compound	space group	case	functional	remark	result
a free-standing (110) film of 6 cation layers cut from tetragonal (P42/nmc) Hf0.5Zr0.5O2	-	indexed on a 3.6 × 3.6 × 5.2 Å cell, Hf and Zr in alternate planes, with 2 NH3 taken up on each face per 26 Å² cell	HSE06 on r²SCAN+rVV10 geometries	not checked against measurements; the bare film is only metastable; it may have no barrier to the lower form; only metastable	E_ads per NH3 on the clean slab (negative if exothermic) -0.639 eV
bare, unpassivated (110) InP	-	surface P atom (bonded to 3 In, and to Si of the adsorbate; 0.4 Å below the adsorbate-free surface's top heavy atom) beside reacted Si2Cl6 (split into Cl5Si2 (on P) and Cl (on In)), coverage = 0.68/nm2	r²SCAN on r²SCAN+rVV10 geometries	other products may be lower	Bader effective charge of phosphorus in the ground state -1.20 e; Bader charge on core-ionised P, counting the hole's positive charge -1.13 e
bare TiN(100)	-	ordered monolayer of the alcohol C4H10O (R-OH → RO* + ½ H2, R = butyl), 3.2 molecules per nm², 2 per cell	BEEF-vdW on rev-vdW-DF2 geometries	this kind of calculation missed its lab check; such changes were mostly too negative	ΔΦ 0.15 eV
bare amorphous InGaZnO4	-	etch step *GaF + HF(g) → *GaF-F + H (on 1 O), where F is shared with In (HF splitting its H-F bond; once the site has reacted with 1 HF), at a site with one Ga that starts bonded to O at 1.87, O at 1.89, O at 1.90, O at 1.94 and F at 2.20 Å, 1.16 nm² cell	HSE06-D3(BJ)//r²SCAN+rVV10	not checked against measurements; a barrierless path may exist; a higher saddle may lie on the way; one patch of a glass that a learned potential made; the product is barely a minimum; the reference surface relaxed to a lower form; the saddle covers only a later part of the step; the saddle covers only part of the step	reverse barrier -0.02 eV
o-hafnia	#29	C(O)–C(O) pair, charge +1, spin 1/2, on the O site with 4 Hf at a mean 2.18 Å and the O site with 4 Hf at a mean 2.18 Å, about C1 symmetry, nucleus: Hf with 5 O at 2.03 to 2.22 Å and 2 C at 2.23 to 2.26 Å, 2.23 Å from the atom with the most spin	HSE	hardly checked against measurements for such a metal; the electron may be partly the host's own; the orbital term is left out, and may be large; the isotropic part lacks core polarization	¹⁷⁷Hf HFC principal value A_ii (lowest in magnitude) -7.93 MHz; intermediate-magnitude principal value of the ¹⁷⁷Hf hyperfine tensor -32.7 MHz; largest-magnitude principal value of the ¹⁷⁷Hf hyperfine tensor -40.5 MHz
interstitial Ni atom in organosilicate glass (SiCOH) with 25% CH2 bridges	-	total cell charge -1, mean over cells of the lowest-energy site	r²SCAN	this method missed its lab check; the glass is a bond-switching model	nearest-neighbor distance of Ni 1.54 Å
elementary step CH3CHCH2* + * → CH3CHCH* + H* on Ni2Al3(10-11) with Al termination	-	-	RPBE//rev-vdW-DF2	-	transition-state energy relative to the adsorbed reactant 1.32 eV; transition-state energy referenced to the vapor-phase reactant 0.38 eV
O vacancy in amorphous In–Ga–Zn–O with a cation ratio In:Ga:Zn of 5:1:3	-	number of atoms: 168, sample index: 4	HISS + transition-state theory with r²SCAN prefactors	a learned potential made the glass; not checked against measurements; corrected for the glass's own relaxation	common logarithm of the pre-exponential diffusion constant D₀ in cm² s⁻¹, charge state +2, 100 to 400 °C -1.5
Ru2Al3	I4/mmm	interstitial B, under 1 bar each of B2H6 and H2, if no compound forms	r²SCAN+rVV10 on rescaled r²SCAN geometries	not checked against measurements	log₁₀ solubility of B (B/host atomic ratio) at 100 °C -7.0
diplatinum silicide	#139	free-standing (001) slab, 0.7 nm thick,, 5 atomic layers thick, Si-terminated top and bottom, current in the [010] direction at 300 K	PBEsol + non-self-consistent spin-orbit coupling on rescaled r²SCAN geometries	not checked against measurements	conductance per unit width in the ballistic limit (Fermi energy shifted by -0.2 eV) 4.44 G₀/nm; conductance per unit width in the ballistic limit (Fermi energy shifted by -0.1 eV) 5.22 G₀/nm; conductance per unit width in the ballistic limit (Fermi energy shifted by +0.1 eV) 5.31 G₀/nm; conductance per unit width in the ballistic limit (Fermi energy shifted by +0.2 eV) 5.27 G₀/nm
the reactant complex of the gas-phase protolysis InF3 + H2O2 → In(OOH)F2 + HF	-	singlet	ωB97M-V//ωB97X-D3(BJ)	not checked against measurements	enthalpy relative to the separated reactants at 298 K -96.6 kJ/mol
gas-phase conversion of Hf(CH3O)2(OH)2 to Hf(CH3O)(OH)3 via protonolysis by H2O with release of CH3OH	-	-	ωB97X-D3(BJ)	-	d(Hf-O) for the reacting bond of reactant 1 1.93 Å; MBO(Hf–O) for the reacting bond in the first reactant 0.99; first reactant's Hirshfeld charge on hafnium 0.88 e; R_H–O (reacting bond in reactant 2) 0.96 Å; Mayer bond order of the reacting H-O bond in the second reactant 1.00
short-circuited ZrB2(0001)/ZrO2(001)/ZrB2(0001) capacitor with a polar Pca2_1 film and Zr-terminated electrodes	-	single-domain slab with 8 cation planes, ZrB2 in the AlB2 structure strained to fit it, atomically abrupt interfaces, polarization measured from the cubic fluorite structure	RPBE on r²SCAN+rVV10 geometries	the same calculation in r2SCAN+rVV10 missed its lab check; includes any change in the interface's bonding	change in electron Schottky barrier height on polarization reversal (P away from minus toward the electrode) 0.40 eV
diamond (Fd-3m structure) in which tin substitutes for 3.12% of the carbon atoms (5.5×10²¹ impurities per cubic centimeter)	-	periodic neutral impurities, r2SCAN lattice of the undoped host, spin-orbit coupling neglected	TASK on r²SCAN geometries	not checked against measurements	folding-corrected conduction band slope dE/dk relative to the undoped band's, at the energy one electron per dopant would fill up to 0.93; Bloch spectral weight of the unfolded CB where E_F would lie if each dopant donated one electron 78 %; Sn-projected weight of the conduction band at the E_F expected for one electron per dopant 7.2 %; wavefunction weight of the undoped conduction band on the replaced atom, at the nominal Fermi level for one electron per impurity atom 3.1 %
gaseous Al(SiMe3)Cl2	-	name: dichloro(trimethylsilyl)aluminium	G0W0@ωB97X-D3(BJ)//ωB97X-D3(BJ)	not checked against measurements	E_B of occupied level 8 (numbered from the HOMO, degenerate levels grouped) 14.2 eV; E_B of occupied level 9 (numbered from the HOMO, degenerate levels grouped) 14.6 eV; E_B of occupied level 10 (numbered from the HOMO, degenerate levels grouped) 14.6 eV; E_B of occupied level 11 (numbered from the HOMO, degenerate levels grouped) 15.0 eV; E_B of occupied level 12 (numbered from the HOMO, degenerate levels grouped) 16.2 eV; E_B of occupied level 13 (numbered from the HOMO, degenerate levels grouped) 22.3 eV
h-BN	P63/mmc	C on B's site next to C on N's site, at the measured lattice, charge -1, spin 1/2, about C2v symmetry, nucleus: B with 3 N at 1.42 to 1.45 Å, 4.35 Å from the atom with the most spin, mean of 2 alike	PBEsol on HSE06 geometries	-	¹¹B Fermi contact term A_iso 1.20 MHz; axial part b of the boron-11 hyperfine tensor (where A∥ = a + 2b) 1.52 MHz; ¹¹B nuclear quadrupole coupling eQV_zz/h 3.32 MHz; net unpaired spin inside the atomic Voronoi polyhedron 0.021 electrons
reaction Ru(acac)2(CO)2* + O* → Ru(acac)(CO)2* + CH3C(O)2CHC(CH3)O* on Ru(10-11)	-	acac: acetylacetonate	RPBE//rev-vdW-DF2	this method puts whole depositions too far uphill	reaction energy for separately adsorbed reactants and products -0.71 eV
amorphous SiBCN with 8% H (modelled as Si28B24N54C8H10)	-	reaction B-N + HBr → B-Br + H-N of one molecule with one B-N bond, at one 1.47 Å bond picked for a low product, with the attacked B bonded to 3 N, and the leaving N to 3 B at angles of 96° and 118° to the bond	PBE0-D3(BJ) on r²SCAN+rVV10 geometries	barely checked against measurements; the glass is a bond-switching model; this glass's gap and easiest reactions may be those of defects; probably about 0.2 eV too low, to judge by coupled cluster on molecules; the attacked bond doesn't fully break	ΔE‡ (relative to the separated gas molecule and glass) 1.16 eV; activation energy relative to the molecule's lowest-energy state next to the bond 1.60 eV
clean (110) surface of molybdenum	-	band of the C-O stretch of O bonded to C and two Mo (the lower in wavenumber of 2 such; one mode per cell) at the reacting site after the step W(CO)6 → W(CO)5* + CO*, slab model with a cell area of 1.1 nm²	r²SCAN+rVV10	the product may have lower forms	average length of the bonds undergoing the stretching vibration 1.351 Å; Cartesian harmonic force constant k coupling the two atoms along their bond 25.1 eV/Å²
non-crystalline In-Zn oxide of metal composition In:Zn = 5:1	-	O atom (bonded to 4 In; 3.44 Å from the defect) at interstitial H (charge -1; as a hydroxyl; nearest metals Zn at 2.6 Å, In at 2.6 Å, In at 2.7 Å, In at 2.8 Å and In at 2.8 Å)	r²SCAN	such values missed their lab check; a learned potential made the glass; it may ionize in a larger cell; metals trap two of the electrons, and in HSE06 such forms are almost never as stable as charge +1; includes a lasting rearrangement of the glass	C_Q(¹⁷O) -4.06 MHz; electric-field-gradient (EFG) asymmetry η 0.40
non-crystalline In-Zn oxide of metal composition In:Zn = 1:2	-	O atom (bonded to 2 In and 2 Zn; 3.92 Å from the defect) at an O vacancy holding two H (charge +2; as one H on metal and a hydroxyl; the missing O was bonded to 2 In and 2 Zn; nearest metals Zn at 1.9 Å, In at 2.4 Å, Zn at 2.7 Å, In at 2.7 Å and Zn at 3.1 Å)	r²SCAN	not checked against measurements; a learned potential made the glass; without the cell's charged background, about 0.2 eV higher per unit of positive charge; with the core hole its sign may differ	initial-state contribution to the O 1s binding energy shift from the average over O atoms in the defect-free film -0.03 eV; initial-state O 1s core-level shift (CLS) from the same atom's binding energy in the pristine structure -0.17 eV
pristine (0001) facet of hexagonal-phase La2O3	-	C atom (in C5H7O2; bonded to H and 2 C) of reacted acetylacetone (enol) (split into C5H7O2 (on La) and H (on O)), coverage = 0.83/nm2	HSE06 ΔSCF on r²SCAN+rVV10 geometries	not checked against measurements; other products may be lower; a little less sure, as it converged slowly	shift in carbon 1s binding energy from that of carbon bonded to hydrogen and 2 carbon atoms in acetylacetone vapour -1.08 eV
reaction NiCp2* → Ni(Cp)* + (Cp)* on Ni(111)	-	-	harmonic transition-state theory on optB88-vdW//rev-vdW-DF2	the same calculation in rev-vdW-DF2 missed its lab check on barriers; the path may rise further; only an estimate, as no saddle converged	log10(k_f/s⁻¹) at 200 °C 6.5; log10(k_f/s⁻¹) at 300 °C 7.4; log10(k_f/s⁻¹) at 400 °C 8.0; 300 °C reverse rate constant per site at unit coverages, log10(k/s⁻¹) -8.2; common logarithm of the reaction probability per molecule striking the surface from the gas at 300 °C 0.0
calcium-doped wurtzite ZnO (25% of cation sites)	-	ε = -2% (biaxial), (0001) film, Zn36Ca12O48 SQS supercell, collective wurtzite-to-wurtzite inversion via the layered-hexagonal geometry	r²SCAN+rVV10	-	transition-state volume per cation 21.54 Å³; c/a ratio in the transition-state geometry 1.380; computed band-gap energy (at the transition state) 1.99 eV
amorphous Si28B6P4O75 (BPSG, 3 B : 2 P : 14 Si)	-	reaction P=O + HCl → P(Cl)-OH of one molecule with one P=O bond, at one 1.45 Å bond picked as typical, with the attacked P bonded to O at 1.45, O at 1.56, O at 1.56 and O at 1.58 Å, and the double bond's O to 1 P, with the molecule beside it, before it reacts	r²SCAN+rVV10	the glass is a bond-switching model	attacked-P to double-bond-O distance 1.45 Å; P(attacked)–Cl(molecule) distance 5.92 Å; separation of the migrating hydrogen from the molecule-derived chlorine 1.30 Å; double-bond O···transferred H distance 5.59 Å
aqueous complex formation ([Ge(H2O)4]^2+ + H2PO4^- = [Ge(H2PO4)(H2O)3]^+ + H2O)	-	ligand, in any protonation state: phosphate	DLPNO-CCSD(T)/CBS//B3LYP-D4 plus ωB97M-V/SMD solvation with no outer waters	the same calculation in ωB97M-V/SMD missed its lab check; the method's mean absolute error on like measurements is 9.5 log units	common logarithm of the equilibrium binding constant at 25 °C 12.9
Si0.5Ge0.5 biaxially strained to match the underlying Si(001) substrate	-	Ge atom (bonded to 3 Si at 2.40 to 2.66 Å and 1 Ge at 2.45 Å; 2.1 Å from the defect's centre; 6.6 Å into the Si0.5Ge0.5 from the interface) at a Ge vacancy (charge -2; 7.8 Å into the Si0.5Ge0.5 from the interface) in a stack	HSE06 ΔSCF	atoms' shifts narrowly missed their lab check; one small model of the interface	Ge 2p XPS chemical shift relative to the average binding energy inside defect-free Si0.5Ge0.5 -0.88 eV
diffusion of the substitutional Ti–Al-vacancy pair along the Σ3 (112)[1-10] STGB of CsCl-type RhAl	-	-	GGA-PBEsol	not checked against measurements	segregation energy of the defect from the RhAl lattice interior (negative = trapped at the boundary) -0.02 eV
the reaction Al(CH3)Cl2* → AlCl2* + CH3* on Al-terminated D023-ZrAl3(110)	-	-	optB88-vdW//rev-vdW-DF2	the same calculation in rev-vdW-DF2 missed its lab check	transition-state energy relative to the adsorbed reactant 0.34 eV; transition-state energy referenced to the vapor-phase reactant -1.57 eV
GeSe with an amorphous structure	-	one H2 molecule, lowest-energy site in one cell, centered 3.35 Å from the nearest atom of the pristine glass, shortest contact H–Se 3.09 Å	r²SCAN on r²SCAN+rVV10 geometries	not checked against measurements; a learned potential made the glass	solution energy (relative to the free gas, negative if bound) -0.02 eV
an N vacancy near the interface of Al2SiO5 on GaN(0001)	-	6.1 Å into the GaN from interface 2, the N face, (000-1), of GaN against Al2SiO5, at a site bonded to 4 Ga	HSE	one site in one model	M_tot (spin) for charge state +3 0.00 μ_B; shortest Ga–Ga internuclear distance across the vacancy with defect charge q = +3 3.64 Å
MgO	Fm-3m	Cd on Mg's site, charge +1, spin 1/2, about D2h symmetry, nucleus: Cd with 6 O at 2.14 to 2.22 Å, part of the defect, 2.14 Å from the atom with the most spin	HSE	the isotropic part lacks core polarization	¹¹¹Cd isotropic hyperfine coupling constant 516 MHz; anisotropic ¹¹¹Cd hyperfine coupling constant b (A∥ = a + 2b) 61.0 MHz